pristine W(110), surface W atom (bonded to 10 W, and to 2 C of the adsorbate; 0.1 Å above the adsorbate-free surface's top heavy atom) beside intact adsorbed hexafluoroacetylacetone (enol), adsorption density 0.88 nm⁻² by RPBE ΔSCF on r2SCAN+rVV10 geometries (remark: its lab check passed, but had no case like this) → core-level W 4f7/2 binding energy (from the Fermi level, calibrated to one measured line) 31.30 eV, core-level W 4f7/2 binding-energy shift (relative to the substrate's own line) -0.09 eV
sandwich of non-crystalline SiO₂ between tungsten (110) slabs enriched in oxygen by 1.8 atoms per nm², mean line of the regular W atoms inside the electrode in a stack by r2SCAN ΔSCF (remark: one small model of the interface; the stack has a lower, rebuilt form) → core-level W 4f7/2 binding energy (from the Fermi level, calibrated to one measured line) 31.11 eV
bare Si(100), with buckled dimers (p(2×2)), W atom (bonded to 6 C) of intact adsorbed W(CO)6, coverage 0.85 per nm² by PBEsol ΔSCF on r2SCAN+rVV10 geometries (remark: its lab check passed, but had no case like this; its calibration, in a metal, may not carry over; at best metastable, as a reacted form is lower; less sure for a transition metal in a compound) → core-level W 4f7/2 binding energy (from the vacuum level of the adsorbate-free surface, calibrated to one measured line) 36.61 eV
sandwich of non-crystalline Al₂O₃ between tungsten (110) slabs enriched in oxygen by 6.2 atoms per nm², W atom (bonded to 1 O at 2.14 Å and 8 W at 2.63 to 3.12 Å; in the electrode's outer plane) in a stack by PBEsol ΔSCF on r2SCAN geometries (remark: atoms' shifts narrowly missed their lab check; one small model of the interface; the stack has a lower, rebuilt form) → core-level W 4f7/2 binding energy (from the Fermi level, calibrated to one measured line) 31.19 eV, core-level W 4f binding-energy shift (relative to the mean line inside the electrode) 0.03 eV, initial-state part of the W 4f shift (relative to the mean line inside the electrode) 0.15 eV, final-state (screening) part of the W 4f shift (relative to the mean line inside the electrode) -0.12 eV
pristine (001) facet of m-WO₃ by HSE06 ΔSCF on r2SCAN+rVV10 geometries (remark: its lab check passed, but had no case like this; its calibration, in a metal, may not carry over) → core-level W 4f7/2 binding energy (interior line, about 8 Å deep, from the vacuum level, calibrated to one measured line) 42.34 eV
W(001)/Hf₀.₅Zr₀.₅O₂ (orthorhombic)/W(001) + 6.0 O/nm², W atom (bonded to 1 H at 1.97 Å, 2 O at 2.00 to 2.60 Å and 6 W at 2.68 to 3.29 Å; bonded to the added H; in the electrode's outer plane that the polarization points towards) at H on O's site (1.1 Å outside the electrode's outer plane that the polarization points towards) in a stack by r2SCAN ΔSCF (remark: atoms' shifts narrowly missed their lab check; one small model of the interface; the stack has a lower, rebuilt form; includes a wider rearrangement of the stack) → core-level W 4f7/2 binding energy (from the Fermi level, calibrated to one measured line) 31.29 eV, core-level W 4f binding-energy shift (relative to the mean line inside the electrode without the defect) 0.31 eV
W(110)/amorphous HfO₂/W(110) stack, mean line of the regular W atoms inside the electrode in a stack by r2SCAN ΔSCF (remark: one small model of the interface; the stack has a lower, rebuilt form) → core-level W 4f7/2 binding energy (from the Fermi level, calibrated to one measured line) 31.08 eV
β-Si₃N₄(0001) slab terminated by 6.0 NH₂ and 6.0 NH per square nanometer of surface, W atom (in F4H2NW; bonded to 4 F and N, and to N of the surface) of the adsorbed product of the step N-WF5* + NH3 → N-WF4(NH2)* + HF (earlier: WF6 binds at N-H and loses F as HF), adsorption density 0.67 nm⁻² by r2SCAN ΔSCF on r2SCAN+rVV10 geometries (remark: its lab check passed, but had no case like this; its calibration, in a metal, may not carry over; the product may have lower forms; less sure, as electrons probably drifted into a level that the hole pulls down; functionals disagree widely; less sure for a transition metal in a compound) → core-level W 4f7/2 binding energy (from the vacuum level of the adsorbate-free surface, calibrated to one measured line) 38.67 eV